First-principles data

MACE-MPA-0 (machine-learned potential) gives KYSSe [R3m, No. 160] a stiffness matrix element C44 of 20.98 GPa, a Hill-averaged Poisson ratio of 0.232, an aggregate compressional wave velocity VP of 4.386 km/s, a transverse wave speed cT in a polycrystalline solid of 2.593 km/s and a Debye temperature derived from elastic moduli of 281.8 K.
PET-OMat-S (machine-learned potential) predicts that HfZrTiN3 [P63mc, No. 186] has a stiffness matrix element C44 of 94.30 GPa, a Hill-averaged Poisson ratio of 0.267, an aggregate compressional wave velocity VP of 6.778 km/s, a transverse wave speed cT in a polycrystalline solid of 3.824 km/s and a Debye temperature derived from elastic moduli of 566.3 K.
GGA-PBEsol gives LuSc3N4 [P-43m, No. 215] a stiffness matrix element C44 of 66.42 GPa, a Hill-averaged Poisson ratio of 0.366, an aggregate compressional wave velocity VP of 6.254 km/s, a transverse wave speed cT in a polycrystalline solid of 2.878 km/s and a Debye temperature derived from elastic moduli of 393.5 K.
MACE-MPA-0 (machine-learned potential) predicts that Sc4CNO2 [I4/mmm, No. 139] has a stiffness matrix element C44 of 131.4 GPa, a Hill-averaged Poisson ratio of 0.209, an aggregate compressional wave velocity VP of 9.210 km/s, a transverse wave speed cT in a polycrystalline solid of 5.587 km/s and a Debye temperature derived from elastic moduli of 812.3 K.
HSE gives MgYScIn [F-43m] a stiffness matrix element C44 of 65.24 GPa and a Hill-averaged Poisson ratio of 0.259.
PET-OMAD-S (machine-learned potential) predicts that Be3N2 [P63/mmc] has a stiffness matrix element C44 of 169.2 GPa, a Hill-averaged Poisson ratio of 0.188, an aggregate compressional wave velocity VP of 12.94 km/s, a transverse wave speed cT in a polycrystalline solid of 8.020 km/s and a Debye temperature derived from elastic moduli of 1391 K.
HSE predicts that MgZrIrIn [F-43m, No. 216] has a stiffness matrix element C44 of 102.1 GPa and a Hill-averaged Poisson ratio of 0.321.
PET-OMAD-S (machine-learned potential) gives BeCu2GeSe4 [I-42m, No. 121] a stiffness matrix element C44 of 47.31 GPa, a Hill-averaged Poisson ratio of 0.294, an aggregate compressional wave velocity VP of 4.593 km/s, a transverse wave speed cT in a polycrystalline solid of 2.480 km/s and a Debye temperature derived from elastic moduli of 303.9 K.